Calculated properties

compound  system  functional  remark  result
Ru(acac)3* ⟶ Ru(CH₃C(O)CHC(CH₂)O)(acac)2* + H* over Ru(0001) at a precoverage of 5.0 CH₃ nm⁻²  1.59 nm² cell, acac: acetylacetonate  harmonic transition-state theory on rev-vdW-DF2  this method missed its lab check on clean surfaces' barriers; may be too fast, as any rise to the separated fragments isn't counted  log₁₀ of the forward rate constant kf (s⁻¹) at 200 °C 12.2; log₁₀ of the forward rate constant kf (s⁻¹) at 300 °C 12.3; log₁₀ of the forward rate constant kf (s⁻¹) at 400 °C 12.5
NbF₅* dissociation into NbF₄* and F* on Si-terminated NbSi₂(101̄2) with 9.8 preadsorbed H atoms per nm²  periodic surface cell of 1.53 square nanometres  harmonic transition-state theory on RPBE//rev-vdW-DF2  it may split as it lands; the layer rearranges into a higher form than its reference, and a lower one may exist; may be too fast, as any rise to the separated fragments isn't counted  log₁₀ of the forward rate constant kf (s⁻¹) at 200 °C -0.5; log₁₀ of the forward rate constant kf (s⁻¹) at 300 °C 1.6; log₁₀ of the forward rate constant kf (s⁻¹) at 400 °C 3.1
reaction HI* → H* + I* on Ir(111) precovered with 1.9 (Cp) per nm²  periodic surface cell of 1.61 square nanometres  harmonic transition-state theory on rev-vdW-DF2  this method missed its lab check on clean surfaces' barriers; the layer rearranges into a lower form than its reference; the layer has a lower arrangement that the search missed; counts from the reactant's rearranged layer; the top may be too high, as its layer is in a higher form than the reactant's; the saddle is mainly another motion than the bond's breaking  log₁₀ of the forward rate constant kf (s⁻¹) at 200 °C 10.6; log₁₀ of the forward rate constant kf (s⁻¹) at 300 °C 10.9; log₁₀ of the forward rate constant kf (s⁻¹) at 400 °C 11.1
dissociation step *Rh(CH₂CHCH₂)₃ → *Rh(CH₂CHCH₂)₂ + *CH₂CHCH₂ on I/Rh(111) with 3.8 I atoms per nm² already on the surface  periodic surface cell of 1.57 square nanometres  harmonic transition-state theory on rev-vdW-DF2  this method missed its lab check on clean surfaces' barriers; only an estimate, as no saddle converged  log₁₀ of the forward rate constant kf (s⁻¹) at 200 °C 11.1; log₁₀ of the forward rate constant kf (s⁻¹) at 300 °C 11.4; log₁₀ of the forward rate constant kf (s⁻¹) at 400 °C 11.6; log₁₀(k_−1/s⁻¹), reverse step, per site with θ = 1 for each reacting adsorbate, T = 300 °C -5.2
splitting of surface-bound Rh(CH₂CHCH₂)(CO)₂ into surface-bound Rh(CH₂CHCH)(CO)₂ and H on the Al/Rh-terminated (110) face of RhAl already carrying 15.8 adsorbed aluminum atoms per square nanometer  periodic surface cell of 1.01 square nanometres  harmonic transition-state theory on RPBE//rev-vdW-DF2  the surface itself rearranges; may be too fast, as any rise to the separated fragments isn't counted  log₁₀ of the forward rate constant kf (s⁻¹) at 200 °C -6.3; log₁₀ of the forward rate constant kf (s⁻¹) at 300 °C -2.9; log₁₀ of the forward rate constant kf (s⁻¹) at 400 °C -0.5; log10 of the reactive sticking probability at 300 °C -17.8
surface reaction cyclo[C(CH₃)CH₂CH₂CH₂CH]* -> cyclo[C(CH₃)CH₂CH₂CHCH]* + H* on the (110) face of D0₂₃ ZrAl₃, Al-terminated  -  harmonic transition-state theory on r2SCAN+rVV10//rev-vdW-DF2  the same calculation in rev-vdW-DF2 missed its lab check on barriers  log₁₀ of the forward rate constant kf (s⁻¹) at 200 °C 3.5; log₁₀ of the forward rate constant kf (s⁻¹) at 300 °C 5.2; log₁₀ of the forward rate constant kf (s⁻¹) at 400 °C 6.4; log₁₀(k_−1/s⁻¹), reverse step, per site with θ = 1 for each reacting adsorbate, T = 300 °C 3.6; log10 of the reactive sticking probability at 300 °C -5.6
SiClI₃(ads) → SiI₃(ads) + Cl(ads) on Si-terminated Mo₅Si₃(110)  -  harmonic transition-state theory on r2SCAN+rVV10//rev-vdW-DF2  the same calculation in rev-vdW-DF2 missed its lab check on barriers  log₁₀ of the forward rate constant kf (s⁻¹) at 200 °C 4.9; log₁₀ of the forward rate constant kf (s⁻¹) at 300 °C 6.3; log₁₀ of the forward rate constant kf (s⁻¹) at 400 °C 7.3; log₁₀(k_−1/s⁻¹), reverse step, per site with θ = 1 for each reacting adsorbate, T = 300 °C 4.1; log10 of the reactive sticking probability at 300 °C 0.0
C₂H₅(ads) → CH₃CH(ads) + H(ads) on Al-terminated Ni₂Al₃(101̄1)  -  harmonic transition-state theory on RPBE//rev-vdW-DF2  -  log₁₀ of the forward rate constant kf (s⁻¹) at 200 °C -2.1; log₁₀ of the forward rate constant kf (s⁻¹) at 300 °C 0.5; log₁₀ of the forward rate constant kf (s⁻¹) at 400 °C 2.3; log₁₀(k_−1/s⁻¹), reverse step, per site with θ = 1 for each reacting adsorbate, T = 300 °C 0.1
N₂H₄* dissociation to 2 NH₂* on the Mo(321) surface covered with 1.2 C₆H₆ per nm²  periodic surface cell of 1.67 square nanometres  harmonic transition-state theory on r2SCAN+rVV10//rev-vdW-DF2  the same calculation in rev-vdW-DF2 missed its lab check on clean surfaces' barriers; no saddle was found on the path  log₁₀ of the forward rate constant kf (s⁻¹) at 200 °C 12.1; log₁₀ of the forward rate constant kf (s⁻¹) at 300 °C 12.3; log₁₀ of the forward rate constant kf (s⁻¹) at 400 °C 12.5; log₁₀(k_−1/s⁻¹), reverse step, per site with θ = 1 for each reacting adsorbate, T = 300 °C -21.7
the reaction SiH2SiH2* → 2 SiH2* on Co/Si-terminated CoSi2(110)  -  harmonic transition-state theory on r2SCAN+rVV10//rev-vdW-DF2  the same calculation in rev-vdW-DF2 missed its lab check on barriers; the saddle has no imaginary mode on a rigid slab; the barrier may be far too high, as the path may not begin at the reactant's lowest pose  log₁₀ of the forward rate constant kf (s⁻¹) at 200 °C 1.0; log₁₀ of the forward rate constant kf (s⁻¹) at 300 °C 3.2; log₁₀ of the forward rate constant kf (s⁻¹) at 400 °C 4.7; log₁₀(k_−1/s⁻¹), reverse step, per site with θ = 1 for each reacting adsorbate, T = 300 °C 6.0
reaction Al(CH₃CH(CH₂)CH₃)2* + CuI* → Al(CH₃CH(CH₂)CH₃)2I* + Cu* on Al/Cu-terminated θ-CuAl₂(101)  -  harmonic transition-state theory on RPBE//rev-vdW-DF2  only an estimate, as no saddle converged  log10 of the forward rate constant in s⁻¹ at 200 °C, per site at unit coverages 7.2; log10 of the forward rate constant in s⁻¹ at 300 °C, per site at unit coverages 7.9; log10 of the forward rate constant in s⁻¹ at 400 °C, per site at unit coverages 8.4; log₁₀(k_−1/s⁻¹), reverse step, per site with θ = 1 for each reacting adsorbate, T = 300 °C 9.3
decomposition of Si₃H₈* to SiH₃SiH₂* + SiH₃* on t-WSi₂(112) with Si termination and a precoverage of 4.8 CH₃/nm²  periodic surface cell of 1.24 square nanometres  harmonic transition-state theory on r2SCAN+rVV10//rev-vdW-DF2  the same calculation in rev-vdW-DF2 missed its lab check on clean surfaces' barriers; the barrier may be too high, as the path starts above the reactants' lowest state; the layer rearranges into a higher form than its reference, and a lower one may exist; DFT didn't follow the whole path  log₁₀ of the forward rate constant kf (s⁻¹) at 200 °C -7.3; log₁₀ of the forward rate constant kf (s⁻¹) at 300 °C -4.0; log₁₀ of the forward rate constant kf (s⁻¹) at 400 °C -1.7; log10 of the unblocked reaction probability per gas-surface encounter at 300 °C (no blocking by the layer) -18.0
reaction TiCpCl3* + SiCl3* → TiCpCl2* + SiCl4* on Si/Ti-terminated Ti5Si3(0001)  -  harmonic transition-state theory on optB88-vdW//rev-vdW-DF2  the same calculation in rev-vdW-DF2 missed its lab check on barriers; the program warned about an electronic state; close to its periodic image, so may depend on the cell's size; only an estimate, as no saddle converged  log10 of the forward rate constant in s⁻¹ at 200 °C, per site at unit coverages -5.1; log10 of the forward rate constant in s⁻¹ at 300 °C, per site at unit coverages -1.7; log10 of the forward rate constant in s⁻¹ at 400 °C, per site at unit coverages 0.6
reaction Sc(Me-amd)3* → Sc(CH3NC(CH3)NCH2)(Me-amd)2* + H* on Sc/Si-terminated ScSi(010) (axes c < a < b)  Me-amd: N,N'-dimethylacetamidinate  harmonic transition-state theory on optB88-vdW//rev-vdW-DF2  the same calculation in rev-vdW-DF2 missed its lab check on barriers  log₁₀ of the forward rate constant kf (s⁻¹) at 200 °C 3.6; log₁₀ of the forward rate constant kf (s⁻¹) at 300 °C 5.4; log₁₀ of the forward rate constant kf (s⁻¹) at 400 °C 6.6; log₁₀(k_−1/s⁻¹), reverse step, per site with θ = 1 for each reacting adsorbate, T = 300 °C 3.5; log10 of the reactive sticking probability at 300 °C 0.0
reaction AlCl3* → AlCl2* + Cl* on Al-terminated γ-TiAl(110) precovered with 4.4 N(CH3)2 per nm²  periodic surface cell of 1.37 square nanometres  harmonic transition-state theory on rev-vdW-DF2  this method missed its lab check on clean surfaces' barriers; the surface itself rearranges; the layer rearranges into a higher form than its reference, and a lower one may exist; the saddle has no imaginary mode on a rigid slab; may be too fast, as any rise to the separated fragments isn't counted  log₁₀ of the forward rate constant kf (s⁻¹) at 200 °C 8.7; log₁₀ of the forward rate constant kf (s⁻¹) at 300 °C 9.3; log₁₀ of the forward rate constant kf (s⁻¹) at 400 °C 9.7
reaction SiH₂Cl₂* → SiHCl₂* + H* on Si-terminated Mo₃Si(110) precovered with 3.0 CO per nm²  periodic surface cell of 1.35 square nanometres  harmonic transition-state theory on optB88-vdW//rev-vdW-DF2  the same calculation in rev-vdW-DF2 missed its lab check on clean surfaces' barriers; an adsorbed state may be short-lived; it may split as it lands  log₁₀ of the forward rate constant kf (s⁻¹) at 200 °C 11.7; log₁₀ of the forward rate constant kf (s⁻¹) at 300 °C 12.0; log₁₀ of the forward rate constant kf (s⁻¹) at 400 °C 12.2
Al(CH₃)₂Cl* → Al(CH₃)₂* + Cl* on Al/Ni-terminated NiAl(110) with 1.2 iPr-amd per nm²  1.64 nm² cell, iPr-amd: N,N'-diisopropylacetamidinate  harmonic transition-state theory on rev-vdW-DF2  this method missed its lab check on clean surfaces' barriers; may be too fast, as any rise to the separated fragments isn't counted  log₁₀ of the forward rate constant kf (s⁻¹) at 200 °C 8.8; log₁₀ of the forward rate constant kf (s⁻¹) at 300 °C 9.5; log₁₀ of the forward rate constant kf (s⁻¹) at 400 °C 10.0; log10 of the unblocked reaction probability per gas-surface encounter at 300 °C (no blocking by the layer) -1.0
reaction Ni(tmeda)Cl2* → Ni(CH3N(CH2)CH2CH2N(CH3)CH3)Cl2* + H* on Ni/Si-terminated NiSi(111) precovered with 3.9 I per nm²  1.54 nm² cell, tmeda: tetramethylethylenediamine  harmonic transition-state theory on rev-vdW-DF2  this method missed its lab check on clean surfaces' barriers; the barrier may be too high, as the path starts above the reactants' lowest state; the barrier may be too low, as DFT didn't follow the whole path; may be too fast, as any rise to the separated fragments isn't counted  log₁₀ of the forward rate constant kf (s⁻¹) at 200 °C -5.0; log₁₀ of the forward rate constant kf (s⁻¹) at 300 °C -1.8; log₁₀ of the forward rate constant kf (s⁻¹) at 400 °C 0.5
cleavage of SiH₃Cl* into SiH₂Cl* and H* on CoSi(100) with Co/Si termination and 1.9 preadsorbed Cp per nm²  periodic surface cell of 1.56 square nanometres  harmonic transition-state theory on RPBE//rev-vdW-DF2  it may split as it lands  log₁₀ of the forward rate constant kf (s⁻¹) at 200 °C 9.7; log₁₀ of the forward rate constant kf (s⁻¹) at 300 °C 10.4; log₁₀ of the forward rate constant kf (s⁻¹) at 400 °C 10.9
the reaction Ru(OH)* + H* → Ru* + H2O* on Al/Ru-terminated RuAl(110)  -  harmonic transition-state theory on optB88-vdW//rev-vdW-DF2  the same calculation in rev-vdW-DF2 missed its lab check on barriers; the saddle is only one stage's, and another may be higher; DFT didn't follow the whole path  log10 of the forward rate constant in s⁻¹ at 200 °C, per site at unit coverages -2.5; log10 of the forward rate constant in s⁻¹ at 300 °C, per site at unit coverages 0.1; log10 of the forward rate constant in s⁻¹ at 400 °C, per site at unit coverages 1.9; log₁₀(k_−1/s⁻¹), reverse step, per site with θ = 1 for each reacting adsorbate, T = 300 °C 9.3
reaction Mo((CH3)3CN)2(N(CH3)2)* → Mo((CH3)3CN)(N(CH3)2)* + (CH3)3CN* on Mo/Si-terminated tetragonal MoSi2(110)  -  harmonic transition-state theory on rev-vdW-DF2  this method missed its lab check on barriers; the saddle has no imaginary mode on a rigid slab  log₁₀ of the forward rate constant kf (s⁻¹) at 200 °C 5.4; log₁₀ of the forward rate constant kf (s⁻¹) at 300 °C 6.7; log₁₀ of the forward rate constant kf (s⁻¹) at 400 °C 7.6; log₁₀(k_−1/s⁻¹), reverse step, per site with θ = 1 for each reacting adsorbate, T = 300 °C -1.9
the reaction TaH(NH2)Cp2* → Ta(NH2)Cp2* + H* on N-terminated ε-TaN(10-11)  -  harmonic transition-state theory on rev-vdW-DF2  this method missed its lab check on barriers; an adsorbate's ring lies on the surface, and has nearly left its metal  log₁₀ of the forward rate constant kf (s⁻¹) at 200 °C 4.9; log₁₀ of the forward rate constant kf (s⁻¹) at 300 °C 6.5; log₁₀ of the forward rate constant kf (s⁻¹) at 400 °C 7.6
reaction Al(CH₃)₂ClI* → Al(CH₃)ClI* + CH₃* on Al/Cu-terminated η2-CuAl(001) (axes b < c < a)  -  harmonic transition-state theory on RPBE//rev-vdW-DF2  -  log₁₀ of the forward rate constant kf (s⁻¹) at 200 °C 1.4; log₁₀ of the forward rate constant kf (s⁻¹) at 300 °C 3.2; log₁₀ of the forward rate constant kf (s⁻¹) at 400 °C 4.5; log₁₀(k_−1/s⁻¹), reverse step, per site with θ = 1 for each reacting adsorbate, T = 300 °C -1.2